First-principles data

crystal & symmetry & theory & remark & InGaTe2–InGaS2 mixing energy (I4/mcm endmembers as reference) [meV atom⁻¹] \\
\hline
In2Ga2TeS3 & Fmm2 & MS1 & doubtful: the cell and its end members may not have kept one structure & 18.33 \\
In2Ga2Te3S & Fmm2 & r²SCAN & doubtful: the cell and its end members may not have kept one structure & 17.01 \\